DFT results

transition-state theory on RPBE//r2SCAN+rVV10 predicts that the reaction F* + H* → HF(g) (recombinative desorption) at the two atoms of one dimer (Ge-F and Ge-H) on otherwise clean Ge(001)-2×1 (2.56 nm² cell) (remark: r2SCAN+rVV10 missed its lab check on barriers) has a log10 of k in 1/s for the activated step at a temperature of 300 °C of 0.1, a log10 of k in 1/s for the activated step at a temperature of 400 °C of 2.1 and a log10 of k in 1/s for the activated step at a temperature of 500 °C of 3.5. transition-state theory on rev-vdW-DF2//r2SCAN+rVV10 gives the reaction O-H* + O-B(NMe2)2* → (O)2B(NMe2)* + HNMe2 (later ligand exchange; following O-H* + B(NMe2)3 → O-B(NMe2)2* + HNMe2; the grafted B is bonded to one O of the surface) on a-SiO2 surface with an areal OH density of 4.1 × 10¹⁴ cm⁻² (cell area 1.45 nm²) (remark: r2SCAN+rVV10 missed its lab check on barriers; one patch of a glass that a learned potential made) a decimal log of the per-second rate constant for surmounting the reaction barrier at 100 °C of 4.7, a decimal log of the per-second rate constant for surmounting the reaction barrier at 200 °C of 6.4, a decimal log of the per-second rate constant for surmounting the reaction barrier at 300 °C of 7.5 and a decimal log of the per-second rate constant for surmounting the reaction barrier at 400 °C of 8.2. transition-state theory on rev-vdW-DF2//r2SCAN+rVV10 predicts that the reaction CH3* + H* → CH2* + H2(g) (elimination from an adsorbed fragment; the group's H leaves with the other site's H) at two bonded surface atoms (Si-CH3 and C-H) on otherwise hydrogen-covered (11-20) face of 4H-SiC (cell area 1.07 nm²) (remark: not checked against measurements) has a decimal log of the per-second rate constant for surmounting the reaction barrier at 1100 °C of -0.6, a decimal log of the per-second rate constant for surmounting the reaction barrier at 1350 °C of 1.8 and a decimal log of the per-second rate constant for surmounting the reaction barrier at 1600 °C of 3.5.